Y4Ru4Ga (space group C2/m) / optB88-vdW / electronic density of states near the Fermi level (within about 0.4 eV) 0.836 states/eV per atom
B<sub>2</sub>Ta<sub>3</sub> (space group P4/mbm), Nb at the Ta position (12-fold site), site fraction 1/24 / PBEsol / electronic density of states near the Fermi level (within about 0.4 eV) 0.286 states/eV per atom
Al<sub>6</sub>Mn (space group Cmcm), In at the Mn position, site fraction 1/4 / BEEF-vdW / electronic density of states near the Fermi level (within about 0.4 eV) 0.414 states/eV per atom
HfSiTi (space group P31m) / HSEsol / electronic density of states near the Fermi level (within about 0.4 eV) 0.404 states/eV per atom
Pd<sub>3</sub>Se<sub>4</sub> (space group R-3m) / LDA / electronic density of states near the Fermi level (within about 0.4 eV) 0.404 states/eV per atom
HfSe<sub>3</sub>TaTe (space group P3m1), Sb at the Te position, site fraction 1/4 / rVV10 / electronic density of states near the Fermi level (within about 0.4 eV) 0.390 states/eV per atom
Y3Pt2Au3 (space group P31m), Gd substituting for Y, 1 in 9 / rMS-RPBEl / electronic density of states near the Fermi level (within about 0.4 eV) 0.544 states/eV per atom / DOS spin polarization near E<sub>F</sub> 1.56 % / net μ<sub>spin</sub> per cell 7.247 μ_B / max. atomic spin moment m<sub>s</sub> 6.870 μ_B
Ba<sub>3</sub>In<sub>2</sub>Sn<sub>3</sub> (space group P2<sub>1</sub>/m), Bi at the Sn position (9-fold site), site fraction 1/12 / r²SCAN / electronic density of states near the Fermi level (within about 0.4 eV) 0.410 states/eV per atom
γ-molybdenum monocarbide, Hf at the Mo position, site fraction 1/18 / HSE06 / electronic density of states near the Fermi level (within about 0.4 eV) 0.213 states/eV per atom
AgCu2AuSn2 (space group C2/c), Mg substituting for Ag, 1 in 6 / rVV10 / electronic density of states near the Fermi level (within about 0.4 eV) 0.339 states/eV per atom
Hf4Mn2Ir4NiPtAl4 (space group I-42m) / vdW-DF3-opt1 / electronic density of states near the Fermi level (within about 0.4 eV) 0.475 states/eV per atom / mixing enthalpy with respect to P-4m2 Hf<sub>2</sub>MnIr<sub>2</sub>NiAl<sub>2</sub> and P-4m2 Hf<sub>2</sub>MnIr<sub>2</sub>PtAl<sub>2</sub> 0.108 meV atom⁻¹
C<sub>7</sub>Hf<sub>5</sub>Ta<sub>2</sub> (space group P-1), neutral missing C atom (next to 5 Hf and 1 Ta), 28-atom simulation cell / PBEsol / electronic density of states near the Fermi level (within about 0.4 eV) 0.228 states/eV per atom
Au<sub>2</sub>Ge<sub>2</sub>La (space group P4/nmm), neutral La on the Au site (5-fold site), 30-atom simulation cell / SG4 / electronic density of states near the Fermi level (within about 0.4 eV) 0.388 states/eV per atom
Ir<sub>3</sub>W (space group Pm-3m), neutral missing Ir atom, 32-atom simulation cell / HSE06 / electronic density of states near the Fermi level (within about 0.4 eV) 0.454 states/eV per atom
BiNbZr (space group Fmmm) / r²SCAN / electronic density of states near the Fermi level (within about 0.4 eV) 0.538 states/eV per atom / polycrystalline shear modulus in the Voigt-Reuss-Hill approximation 29.40 GPa / polycrystalline Young's modulus (Hill) 81.01 GPa / isotropic Poisson ratio (VRH) 0.378 / isotropic aggregate V<sub>P</sub> 3.934 km s⁻¹ / speed of sound (shear waves, polycrystal) 1.743 km s⁻¹
HfZr4CN4 (space group I4mm), O substituting for N (site 2 of 4), 1 in 20 / r²SCAN / electronic density of states near the Fermi level (within about 0.4 eV) 0.276 states/eV per atom
B<sub>2</sub>CaPdPt<sub>6</sub>Sr<sub>2</sub> (space group C2/m) / SOGGA / electronic density of states near the Fermi level (within about 0.4 eV) 0.247 states/eV per atom
Se<sub>6</sub>Sn<sub>2</sub>Ta, neutral Se on the Sn site in a sheet, 27-atom simulation cell / PBEsol / electronic density of states near the Fermi level (within about 0.4 eV) 0.295 states/eV per atom
BaNbP2O8 (space group P-3m1), Si substituting for P, 16.7% Si / r²SCAN / electronic density of states near the Fermi level (within about 0.4 eV) 0.340 states/eV per atom
Ag<sub>3</sub>La<sub>4</sub>Sn (space group I4/mmm), In at the Sn position, site fraction 1/4 / r²SCAN / electronic density of states near the Fermi level (within about 0.4 eV) 0.980 states/eV per atom
Rh<sub>4</sub>SiSnZn<sub>2</sub> (space group P4/mmm), neutral C at an interstitial site, 32-atom simulation cell / r2SCAN+SOC / electronic density of states near the Fermi level (within about 0.4 eV) 0.298 states/eV per atom
La<sub>2</sub>SnY (space group P4/mmm), neutral missing Y atom, 32-atom simulation cell / r2SCAN+D3(BJ)-ATM / electronic density of states near the Fermi level (within about 0.4 eV) 1.159 states/eV per atom
Cu7P (space group Fm-3m) / r²SCAN / electronic density of states near the Fermi level (within about 0.4 eV) 0.260 states/eV per atom
AuCu4In (space group F-43m), Pb substituting for In, 1 in 4 / AM05 / electronic density of states near the Fermi level (within about 0.4 eV) 0.353 states/eV per atom
AlBa<sub>2</sub>O<sub>6</sub>W (space group Fm-3m), Zn at the Al position, site fraction 1/4 / PBEsol / electronic density of states near the Fermi level (within about 0.4 eV) 0.397 states/eV per atom
IrLa<sub>3</sub>Ni<sub>2</sub>Zn<sub>3</sub> (space group P-6) / PBEsol / electronic density of states near the Fermi level (within about 0.4 eV) 0.644 states/eV per atom / mixing enthalpy with respect to P-62m LaIrZn and P-62m LaNiZn -7.714 meV atom⁻¹
MgYPd5P2 (space group P4/mmm), neutral O interstitial, 36-atom cell / r2SCAN+rVV10 / electronic density of states near the Fermi level (within about 0.4 eV) 0.267 states/eV per atom
HfMgNi<sub>4</sub> (space group F-43m), neutral Ni on the Mg site, 24-atom simulation cell / PBEsol / electronic density of states near the Fermi level (within about 0.4 eV) 0.782 states/eV per atom
AgMgO<sub>6</sub>Se<sub>2</sub> (space group C2/m), Sb at the Se position, site fraction 1/6 / HSE03 (remark: doubtful: the average over energy may be far from the value at the Fermi level itself, and can even change the other way) / electronic density of states near the Fermi level (within about 0.4 eV) 0.039 states/eV per atom
tetragonal yttrium dicarbide, Na at the Y position, site fraction 1/8 / r2SCAN+D3(BJ) / electronic density of states near the Fermi level (within about 0.4 eV) 0.227 states/eV per atom
pyrochlore Ir<sub>2</sub>La<sub>2</sub>O<sub>7</sub>, F at the O position (next to 4 La), site fraction 1/28 / r²SCAN / electronic density of states near the Fermi level (within about 0.4 eV) 0.398 states/eV per atom
Cu<sub>3</sub>Pd<sub>13</sub> (space group Amm2), neutral C at an interstitial site, 32-atom simulation cell / r²SCAN / electronic density of states near the Fermi level (within about 0.4 eV) 1.107 states/eV per atom